DFT results

- NbTe₂Br₂ (P1̄, triclinic): r2SCAN+D3(BJ)-ATM hole mass (harmonic mean over directions) 1.553 m_e
- RbNaSe (P4/nmm): r2SCAN+D4 volume 31 Å³ per atom
- Sc₄Al₃N₇ (R3̄m, rhombohedral): PET-OMat-S (machine-learned potential) bulk modulus 217 GPa
- Ra₂AsI (R3̄m, rhombohedral): r2SCAN+D3(BJ) calculated band gap 1.5 eV
- NiAuIn (Imma, orthorhombic), +2% uniaxial strain along [010]: WC density of states within about 0.2 eV of the Fermi level 0.443 states/eV per atom
- YZn₂ (Imma, orthorhombic): DFT (PBEsol) volume 19 Å³ per atom
- ordered AlP₀.₅As₀.₅ (P3m1, trigonal), on the lattice of Ga2PAs: HSE06 hybrid DFT calculated smallest direct gap 2.686 eV
- ordered Si₀.₅Ge₀.₅ (Imm2, orthorhombic): GW (G0W0 from r2SCAN) calculated smallest direct gap 0.925 eV